Calculations on Ba2Zn4Si3GeO14 in Pm with r²SCAN yield a volume of 14.3 Å³/atom. Calculations on InSc2YC in P4/mmm with PBEsol yield a volume of 19.9 Å³/atom. With MACE-MPA-0 (machine-learned potential), we obtain for PtPd3K4Rb2Cs2Te8 in P1 a volume of 36.3 Å³/atom. Calculations on NiF5 in C2/c with rev-vdW-DF2 yield a volume of 11.2 Å³/atom.